First-principles data

We ran r²SCAN+rVV10 on Ba3In4Bi2 (C2/m) and found that its imaginary part of the interband dielectric function at 0.5 eV is 32, its imaginary part of the interband dielectric function at 0.75 eV is 21, its imaginary part of the interband dielectric function at 1 eV is 15, its imaginary part of the interband dielectric function at 1.25 eV is 17, its imaginary part of the interband dielectric function at 1.5 eV is 19 and its imaginary part of the interband dielectric function at 2 eV is 21.
When Al4BaRhSi2 (P4/mmm) is calculated with r²SCAN, the imaginary part of the interband dielectric function at 0.5 eV is 49, the imaginary part of the interband dielectric function at 0.75 eV is 28, the imaginary part of the interband dielectric function at 1 eV is 23, the imaginary part of the interband dielectric function at 1.25 eV is 26, the imaginary part of the interband dielectric function at 1.5 eV is 22 and the imaginary part of the interband dielectric function at 2 eV is 21.
When ScZr2Te4 (C2/m) is calculated with r²SCAN+rVV10, the imaginary part of the interband dielectric function at 3 eV is 8.5 and the imaginary part of the interband dielectric function at 5 eV is 9.7.
We ran r²SCAN on Ir2MnW (I4/mmm) and found that its imaginary part of the interband dielectric function at 0.5 eV is 46, its imaginary part of the interband dielectric function at 0.75 eV is 44, its imaginary part of the interband dielectric function at 1 eV is 42, its imaginary part of the interband dielectric function at 1.25 eV is 41, its imaginary part of the interband dielectric function at 1.5 eV is 30 and its imaginary part of the interband dielectric function at 2 eV is 32.
When Fe2GeLaSi (I4mm) is calculated with r²SCAN, the imaginary part of the interband dielectric function at 0.5 eV is 38, the imaginary part of the interband dielectric function at 0.75 eV is 29, the imaginary part of the interband dielectric function at 1 eV is 25, the imaginary part of the interband dielectric function at 1.25 eV is 23, the imaginary part of the interband dielectric function at 1.5 eV is 21 and the imaginary part of the interband dielectric function at 2 eV is 15.
We ran r²SCAN on TaBe12 (I4/mmm) and found that its imaginary part of the interband dielectric function at 3 eV is 14 and its imaginary part of the interband dielectric function at 5 eV is 12.
When GaMgPd6 (Cmmm) is calculated with r²SCAN, the imaginary part of the interband dielectric function at 0.5 eV is 86, the imaginary part of the interband dielectric function at 0.75 eV is 56, the imaginary part of the interband dielectric function at 1 eV is 34, the imaginary part of the interband dielectric function at 1.25 eV is 22, the imaginary part of the interband dielectric function at 1.5 eV is 21 and the imaginary part of the interband dielectric function at 2 eV is 20.
We ran r²SCAN on La3NiPt3 (Imm2) and found that its imaginary part of the interband dielectric function at 3 eV is 15 and its imaginary part of the interband dielectric function at 5 eV is 7.9.
We ran r²SCAN on Au3Pd2Zn4 (C2/m) and found that its imaginary part of the interband dielectric function at 3 eV is 7.3 and its imaginary part of the interband dielectric function at 5 eV is 5.5.
When Au4Ga2Sn5 (C2/m) is calculated with r²SCAN, the imaginary part of the interband dielectric function at 0.5 eV is 181, the imaginary part of the interband dielectric function at 0.75 eV is 95, the imaginary part of the interband dielectric function at 1 eV is 62, the imaginary part of the interband dielectric function at 1.25 eV is 43, the imaginary part of the interband dielectric function at 1.5 eV is 32 and the imaginary part of the interband dielectric function at 2 eV is 19.
We ran r²SCAN on Cu2Au5Al (Pbam) and found that its imaginary part of the interband dielectric function at 0.5 eV is 139, its imaginary part of the interband dielectric function at 0.75 eV is 45, its imaginary part of the interband dielectric function at 1 eV is 21, its imaginary part of the interband dielectric function at 1.25 eV is 13, its imaginary part of the interband dielectric function at 1.5 eV is 8.2 and its imaginary part of the interband dielectric function at 2 eV is 6.4.
We ran r²SCAN on PPd8Sb2 (C2/m) and found that its imaginary part of the interband dielectric function at 0.5 eV is 57, its imaginary part of the interband dielectric function at 0.75 eV is 40, its imaginary part of the interband dielectric function at 1 eV is 33, its imaginary part of the interband dielectric function at 1.25 eV is 27, its imaginary part of the interband dielectric function at 1.5 eV is 22 and its imaginary part of the interband dielectric function at 2 eV is 16.